* Na$_{2}$TeO$_{4}$ (No. 121): GGA-PBEsol shear modulus (Hill average) 5.72 GPa, Young's modulus (Hill average) 15.83 GPa, elastic constant C11 37.77 GPa, elastic constant C12 22.82 GPa, elastic constant C13 20.22 GPa
* Zn$_{3}$Au$_{2}$Ni (No. 123): SevenNet-0 (machine-learned potential) shear modulus (Hill average) 6.21 GPa, Young's modulus (Hill average) 18.32 GPa, elastic constant C11 127.4 GPa, elastic constant C12 116.6 GPa, elastic constant C13 118.1 GPa, elastic constant C33 131.5 GPa
* InK$_{4}$I$_{3}$Br$_{2}$ (No. 12): PET-MAD-S 1.6+D3(BJ) (machine-learned potential) shear modulus (Hill average) 7.12 GPa, Young's modulus (Hill average) 18.43 GPa, highest zone-centre vibration of the computed cell 135.5 cm⁻¹, energy of mixing from K4InBr5 and K4InI5 in the I4/m structure 8.065 meV/atom, Poisson's ratio (Hill average) 0.294, longitudinal speed of sound in a polycrystal 2.677 km/s
* Ti2MoWGe4Si4 (C222): PET-MAD-S 1.6 (machine-learned potential) shear modulus (Hill average) 116.2 GPa, Young's modulus (Hill average) 279.2 GPa, highest zone-centre vibration of the computed cell 380.5 cm⁻¹, energy of mixing from TiWGe2Si2 and TiMoGe2Si2 in the F222 structure -0.632 meV/atom, Poisson's ratio (Hill average) 0.201, longitudinal speed of sound in a polycrystal 6.433 km/s
* SnIrNb (No. 216): LDA shear modulus (Hill average) 77.44 GPa, Young's modulus (Hill average) 205.7 GPa, elastic constant C11 294.4 GPa, elastic constant C12 151.7 GPa, elastic constant C44 81.79 GPa
* Zn$_{2}$RuLu (No. 139): PET-OMAD-S (machine-learned potential) shear modulus (Hill average) 39.86 GPa, Young's modulus (Hill average) 108.7 GPa, elastic constant C11 156.7 GPa, elastic constant C12 131.1 GPa, elastic constant C13 99.09 GPa, elastic constant C33 228.6 GPa
* Al$_{3}$P$_{2}$As (No. 115): GFN1-xTB (tight binding) shear modulus (Hill average) 34.28 GPa, Young's modulus (Hill average) 88.29 GPa, elastic constant C11 123.1 GPa, elastic constant C12 30.38 GPa, elastic constant C13 54.33 GPa, elastic constant C33 99.65 GPa
* Ga$_{3}$Rh$_{2}$RuSc$_{3}$ (No. 189): PET-OMAD-S (machine-learned potential) shear modulus (Hill average) 42.10 GPa, Young's modulus (Hill average) 113.7 GPa, elastic constant C11 194.8 GPa, elastic constant C12 122.2 GPa, elastic constant C13 100.5 GPa, elastic constant C33 135.8 GPa
* Cs3Li3As2 (R-3m): GGA-PBEsol shear modulus (Hill average) 5.49 GPa, Young's modulus (Hill average) 14.73 GPa, elastic constant C11 25.62 GPa, elastic constant C12 9.15 GPa, elastic constant C13 11.30 GPa
* LaSr (No. 187): PET-OMat-S (machine-learned potential) shear modulus (Hill average) 7.81 GPa, Young's modulus (Hill average) 20.27 GPa, elastic constant C11 27.81 GPa, elastic constant C12 15.93 GPa, elastic constant C13 7.59 GPa, elastic constant C33 32.37 GPa
* Ga$_{2}$Si$_{2}$O$_{7}$ (No. 227): MACE-MPA-0 (machine-learned potential) shear modulus (Hill average) 70.01 GPa, Young's modulus (Hill average) 191.3 GPa, elastic constant C11 486.6 GPa, elastic constant C12 114.3 GPa, elastic constant C44 31.23 GPa, Poisson's ratio (Hill average) 0.366
* GaPt$_{2}$Ca$_{2}$ (No. 71): PET-MAD-S 1.6 (machine-learned potential) shear modulus (Hill average) 41.78 GPa, Young's modulus (Hill average) 106.9 GPa, Poisson's ratio (Hill average) 0.279, longitudinal speed of sound in a polycrystal 4.013 km/s, transverse speed of sound in a polycrystal 2.221 km/s, elastic Debye temperature 266.3 K
* ZnHg$_{3}$STe$_{3}$ (No. 160): GGA-PBEsol shear modulus (Hill average) 14.52 GPa, Young's modulus (Hill average) 39.37 GPa, elastic constant C11 70.11 GPa, elastic constant C12 37.24 GPa, elastic constant C13 29.28 GPa, elastic constant C33 76.81 GPa
* CsGaH2 (Cmcm): PET-OMAD-S (machine-learned potential) shear modulus (Hill average) 7.81 GPa, Young's modulus (Hill average) 20.35 GPa, Poisson's ratio (Hill average) 0.302, longitudinal speed of sound in a polycrystal 2.643 km/s, transverse speed of sound in a polycrystal 1.407 km/s, elastic Debye temperature 168.2 K
* OsGaIn (I4mm): GGA-PBEsol shear modulus (Hill average) 86.64 GPa, Young's modulus (Hill average) 219.6 GPa, elastic constant C11 257.4 GPa, elastic constant C12 144.2 GPa, elastic constant C13 108.3 GPa, elastic constant C33 201.6 GPa
* SnNbY (No. 129): PET-MAD-S 1.6 (machine-learned potential) (remark: doubtful: the cell is unstable against strain in DFT) shear modulus (Hill average) 22.96 GPa, Young's modulus (Hill average) 62.64 GPa, elastic constant C11 92.97 GPa, elastic constant C12 92.38 GPa, elastic constant C13 43.37 GPa, elastic constant C33 147.7 GPa
* Sr$_{3}$CaBa$_{2}$F$_{6}$ (No. 12): PET-MAD-S 1.6 (machine-learned potential) shear modulus (Hill average) 19.89 GPa, Young's modulus (Hill average) 51.10 GPa, highest zone-centre vibration of the computed cell 328.2 cm⁻¹, energy of mixing from BaSrF2 and CaSrF2 in the R-3m structure 2.821 meV/atom, Poisson's ratio (Hill average) 0.284, longitudinal speed of sound in a polycrystal 4.229 km/s
* Zn3PCl2I (Pm): MACE-MPA-0+D3(BJ) (machine-learned potential) shear modulus (Hill average) 14.40 GPa, Young's modulus (Hill average) 37.57 GPa, Poisson's ratio (Hill average) 0.305, longitudinal speed of sound in a polycrystal 3.605 km/s, transverse speed of sound in a polycrystal 1.910 km/s, elastic Debye temperature 215.8 K
* Pd$_{3}$NiSi$_{8}$ (No. 221): PET-OMAD-S (machine-learned potential) shear modulus (Hill average) 15.41 GPa, Young's modulus (Hill average) 44.52 GPa, highest zone-centre vibration of the computed cell 350.7 cm⁻¹, energy of mixing from NiSi2 and PdSi2 in the Fm-3m structure 5.885 meV/atom, Poisson's ratio (Hill average) 0.445, longitudinal speed of sound in a polycrystal 5.306 km/s
* InScS$_{2}$ (No. 160): MACE-MPA-0 (machine-learned potential) shear modulus (Hill average) 21.41 GPa, Young's modulus (Hill average) 54.14 GPa, elastic constant C11 73.56 GPa, elastic constant C12 22.79 GPa, elastic constant C13 19.71 GPa, elastic constant C33 72.98 GPa
* CuMo$_{2}$B$_{2}$ (No. 71): MACE-MPA-0 (machine-learned potential) shear modulus (Hill average) 151.0 GPa, Young's modulus (Hill average) 387.8 GPa, Poisson's ratio (Hill average) 0.284, longitudinal speed of sound in a polycrystal 7.602 km/s, transverse speed of sound in a polycrystal 4.172 km/s, elastic Debye temperature 630.2 K
* CrHf$_{2}$N (No. 71): PET-OMat-S (machine-learned potential) shear modulus (Hill average) 63.02 GPa, Young's modulus (Hill average) 165.6 GPa, Poisson's ratio (Hill average) 0.314, longitudinal speed of sound in a polycrystal 4.501 km/s, transverse speed of sound in a polycrystal 2.346 km/s, elastic Debye temperature 314.6 K
* Zn$_{4}$YAl (No. 191): MACE-MPA-0 (machine-learned potential) shear modulus (Hill average) 21.55 GPa, Young's modulus (Hill average) 58.90 GPa, elastic constant C11 134.7 GPa, elastic constant C12 49.94 GPa, elastic constant C13 46.70 GPa, elastic constant C33 110.4 GPa
* Ni$_{2}$VZrGe$_{4}$ (No. 99): MACE-MPA-0 (machine-learned potential) shear modulus (Hill average) 62.10 GPa, Young's modulus (Hill average) 159.0 GPa, elastic constant C11 185.3 GPa, elastic constant C12 100.1 GPa, elastic constant C13 93.05 GPa, elastic constant C33 150.0 GPa
* FeZnSb (No. 129): PET-OMat-S (machine-learned potential) shear modulus (Hill average) 56.10 GPa, Young's modulus (Hill average) 141.9 GPa, elastic constant C11 188.0 GPa, elastic constant C12 43.40 GPa, elastic constant C13 59.03 GPa, elastic constant C33 207.5 GPa
* VCa$_{2}$O$_{3}$ (No. 12): MACE-MPA-0 (machine-learned potential) shear modulus (Hill average) 84.39 GPa, Young's modulus (Hill average) 206.4 GPa, Poisson's ratio (Hill average) 0.223, longitudinal speed of sound in a polycrystal 7.798 km/s, transverse speed of sound in a polycrystal 4.655 km/s, elastic Debye temperature 657.0 K
* ScIn$_{2}$YO$_{6}$ (No. 1): r²SCAN shear modulus (Hill average) 62.61 GPa, Young's modulus (Hill average) 166.5 GPa, Poisson's ratio (Hill average) 0.329, longitudinal speed of sound in a polycrystal 6.540 km/s, transverse speed of sound in a polycrystal 3.299 km/s
* LiNa$_{2}$Sb (No. 216): MACE-MPA-0+D3(BJ) (machine-learned potential) shear modulus (Hill average) 21.23 GPa, Young's modulus (Hill average) 53.03 GPa, elastic constant C11 54.10 GPa, elastic constant C12 25.75 GPa, elastic constant C44 27.83 GPa, Poisson's ratio (Hill average) 0.249
* ZnMg$_{5}$TeS$_{2}$Se$_{3}$ (No. 1): PET-OMat-S+D3(BJ) (machine-learned potential) shear modulus (Hill average) 16.43 GPa, Young's modulus (Hill average) 44.54 GPa, highest zone-centre vibration of the computed cell 339.6 cm⁻¹, energy of mixing from Mg5ZnS3Se3 and Mg5ZnTe3Se3 in the R3 structure -1.285 meV/atom, Poisson's ratio (Hill average) 0.355, longitudinal speed of sound in a polycrystal 4.637 km/s
* Pt$_{2}$CaB$_{2}$C (No. 139): PET-OMat-S (machine-learned potential) shear modulus (Hill average) 73.29 GPa, Young's modulus (Hill average) 194.1 GPa, elastic constant C11 262.8 GPa, elastic constant C12 148.8 GPa, elastic constant C13 128.1 GPa, elastic constant C33 325.4 GPa
* Ga$_{2}$SbSe (No. 166): PET-OMat-S (machine-learned potential) shear modulus (Hill average) 15.85 GPa, Young's modulus (Hill average) 43.25 GPa, elastic constant C11 74.45 GPa, elastic constant C12 49.37 GPa, elastic constant C13 38.46 GPa, elastic constant C33 77.23 GPa
* LiZrIrSn (F-43m): PET-MAD-S 1.6 (machine-learned potential) shear modulus (Hill average) 54.75 GPa, Young's modulus (Hill average) 144.2 GPa, elastic constant C11 175.0 GPa, elastic constant C12 109.4 GPa, elastic constant C44 77.24 GPa, Poisson's ratio (Hill average) 0.317